Computed values

NiMg₄Ge in P4/nbm, No. 125 | DFT-r2SCAN | shear modulus 37 GPa | elastic modulus 92 GPa